When C on O's site next to interstitial Cu in α-quartz SiO2 (P3221) (charge +2, spin 1/2, about C1 symmetry, nucleus: Cu with 2 O at 1.86 to 1.89 Å and 1 C at 2.11 Å, part of the defect, 2.11 Å from the atom with the most spin) is calculated with HSE (remark: may be spin-contaminated), the spin-up minus spin-down electron count in the atom's Voronoi cell is -0.429 electrons, the atomic s spin population ρ_s (PAW sphere) is 0.003 electrons, the spin-up minus spin-down p occupation in the atom's PAW sphere is 0.015 electrons and the integrated d spin density inside the atomic PAW sphere is -0.493 electrons.
We ran harmonic transition-state theory on optB88-vdW//rev-vdW-DF2 on surface reaction SiH3CH3* → CH3* + SiH3* over Si-terminated tetragonal MoSi2(112) pre-covered by 19.4 Mo atoms per square nanometre (A = 1.24 nm²) (remark: the same calculation in rev-vdW-DF2 missed its lab check on clean surfaces' barriers; the surface itself rearranges; the layer rearranges into a lower form than its reference; an adsorbed state may be short-lived) and found that its log10(k_rev/s⁻¹) at 300 °C, per site at unit coverages is -0.6.